Calculated properties

HSEsol+SOC gives a free-standing 2D crystal of AsSn [R3m] (3 layers) a theoretical min. direct gap of 0.801 eV.
HSE06 hybrid DFT predicts that a film, in (100) orientation, of Ni3Ru4 (about 8 Å thick ({221} on the underlying cubic axes)) has a DOS within ~0.2 eV of E_F of 0.873 states/eV per atom.
MS0 gives Au2KTe2Tl (11-20) [P-3m1] (4.7 Å film) (remark: doubtful: it includes the strain energy of another functional's geometry) a surface energy of 0.18 J m-2.
GGA-PBEsol predicts that a neutral Ru antisite on the Y site (next to 6 Rh and 2 Ru) in Rh5RuY6 [Cmmm] (36-atom cell, from the pure elements) has an E_f of 3.41 eV.